First-principles data

monoclinic HfO2, C–Lu defect pair (C_O–Lu_Hf), charge +3, on the O site with 3 Hf at 2.04 to 2.14 Å
functional: r2SCAN
Bader charge of O (one atom 3.0 Å from the defect's centre): -1.32 e
Bader charge of O (one atom 3.1 Å from the defect's centre): -1.31 e
Bader charge of Hf (one atom 3.1 Å from the defect's centre): 2.62 e
Bader charge of O (one atom 3.2 Å from the defect's centre): -1.32 e
Bader charge of O (one atom 3.9 Å from the defect's centre): -1.27 e
Bader charge of O (one atom 4.0 Å from the defect's centre): -1.28 e

m-O2Zr, Ca–N defect pair (Ca_Zr–N_O), charge +3, on the O site with 3 Zr at 2.05 to 2.16 Å
functional: r2SCAN
Bader charge of O (one atom 1.3 Å from the defect's centre): -0.70 e
Bader charge of O (one atom 2.0 Å from the defect's centre): -1.37 e
Bader charge of O (one atom 2.5 Å from the defect's centre): -1.30 e
Bader charge of Zr (one atom 2.5 Å from the defect's centre): 2.63 e
Bader charge of O (one atom 2.9 Å from the defect's centre): -0.76 e
Bader charge of O (one atom 3.0 Å from the defect's centre): -1.35 e